{"formula": "Fe3Al13", "sg": "R3c", "xc": "r2SCAN meta-GGA", "position of the reflectivity dip [nm]": 530, "reflectance at the dip [%]": 53}
{"formula": "CaMn3Ge2", "sg": "P63/mmc, #194", "xc": "r²SCAN with spin–orbit coupling", "magnetic anisotropy energy density [MJ/m³]": 0.66, "E_MCA [meV per magnetic atom]": 0.15, "anisotropy field B_a [T]": 5.0, "dimensionless magnetic hardness (κ)": 2.72, "theoretical maximum energy product [kJ/m³]": 22, "spin magnetization [T]": 0.34}
{"formula": "RbU(BO3)2", "sg": "R-3, #148", "xc": "r²SCAN+U", "⟨q_Bader⟩(Rb) [e]": 0.90, "⟨q_Bader⟩(U) [e]": 2.98, "⟨q_Bader⟩(B) [e]": 2.42, "⟨q_Bader⟩(O) [e]": -1.45}
{"formula": "LaPd2Ga4", "sg": "Pnma, #62", "xc": "r2SCAN meta-GGA", "Bader volume averaged over La sites [Å^3]": 22.6, "Bader volume averaged over Pd sites [Å^3]": 20.9, "Bader volume averaged over Ga sites [Å^3]": 16.4}
{"formula": "MgTi3Rh4", "sg": "R-3m, #166", "xc": "r2SCAN meta-GGA", "ΔH_f [eV/atom]": -0.80}
{"formula": "C26H36N4O6", "sg": "P-1, #2", "xc": "r²SCAN+rVV10 shifted to the HSE06 gap", "energy at which direct absorption first reaches 1 per micrometre [eV]": 4.86, "theoretical energy difference ΔE (absorption onset minus band gap) [eV]": 0.06, "energy at which direct absorption first reaches 10 per micrometre [eV]": 5.03, "α_dir(589 nm) [per μm]": 0.00, "limiting efficiency of a 0.5-micrometre-thick solar cell based on the direct absorption spectrum [%]": 0.0}
{"formula": "HfMoFe", "sg": "Imma, #74", "xc": "r2SCAN meta-GGA", "DOS at E_F with SOC [per eV per atom]": 0.69}
{"formula": "Cr6GaGe", "sg": "Pm-3, #200", "xc": "r2SCAN meta-GGA", "remark": "metallic, and in good metals electrons carry most of the heat", "ratio of bulk modulus to shear modulus": 0.87, "P-wave velocity V_P [km s⁻¹]": 5.43, "transverse acoustic velocity [km s⁻¹]": 3.66, "average elastic wave velocity v_m [km s⁻¹]": 4.00, "Debye temperature [K]": 505, "glass limit of κ_lat [W/m·K]": 1.3}